DFT results

## NaCl-type SrS, (110) slab, 4.2 Å film
SevenNet-0 (machine-learned potential) results
surface energy γ: 0.66 J/m^2

## InLiO in P4/mmm, no. 123, (110) slab, 4.3 Å film
PBEsol results
remark: doubtful: it includes the strain energy of another functional's geometry
surface energy γ: 0.59 J/m^2

## CaFI in P63/mmc, no. 194, (11-20) slab, 11.0 Å film
PBE results
surface energy γ: 0.12 J/m^2

## h-ScN, (11-20) slab, 5.5 Å film
LAK results
remark: doubtful: it includes the strain energy of another functional's geometry
surface energy γ: 1.57 J/m^2

## WGeSi in I4mm, no. 107, (100) slab, 4.9 Å film
PBE results
surface energy γ: 2.05 J/m^2

## Mn2NiZn in P4/mmm, no. 123, (110) slab, 4.1 Å film
PBEsol results
surface energy γ: 1.82 J/m^2

## Hf2Zr2N3 in R3m, (11-20) surface, 8.1 Å film
PBE results
surface energy γ: 2.25 J/m^2

## InGa2P3 in Imm2, no. 44, (010) slab, 5.9 Å film
WC results
remark: doubtful: it includes the strain energy of another functional's geometry
surface energy γ: 0.85 J/m^2

## Hf2ZrC3 in P-3m1, (10-10) surface, 8.5 Å film
r²SCAN+SOC results
remark: doubtful: it includes the strain energy of another functional's geometry
surface energy γ: 4.23 J/m^2

## ZnTe in F-43m, (110) surface, 13.1 Å film
rSCAN results
remark: doubtful: it includes the strain energy of another functional's geometry
surface energy γ: 0.31 J/m^2
observed: surface energy 0.56 J/m² ((110) face, fracture energy, fracture experiments)

## ZrPtSi in Pnma, no. 62, (001) slab, 7.5 Å film
rev-vdW-DF2 results
remark: doubtful: it includes the strain energy of another functional's geometry
surface energy γ: 2.52 J/m^2

## PdCoO2 delafossite, (11-20) slab, 4.3 Å film
PBE results
surface energy γ: 1.50 J/m^2

## rock-salt TaC in Fm-3m, (001) surface, 6.7 Å film
PBEsol results
surface energy γ: 1.82 J/m^2
observed: TaC (phase not stated): mean surface energy 1.29 J/m² (1373 K)

## CdZnSe2 in R3m, no. 160, (11-20) slab, 6.2 Å film
r2SCAN results
surface energy γ: 0.38 J/m^2

## Sc3InAlN5 in Cm, no. 8, (010) slab, 6.7 Å film
PET-MAD-S 1.6+D3(BJ) (machine-learned potential) results
surface energy γ: 1.55 J/m^2

## VTaNbC3 in Imm2, no. 44, (010) slab, 6.6 Å film
PET-OMat-S (machine-learned potential) results
surface energy γ: 1.15 J/m^2